{"compound": "KLi2ScCl6", "space_group": "No. 146", "method": "DFT-r2SCAN", "valence-band separation E_v1 − E_v2 [eV]": 0.00}
{"compound": "CaScAs", "space_group": "No. 139", "method": "DFT-r2SCAN", "net spin moment [μB/atom]": 0.24}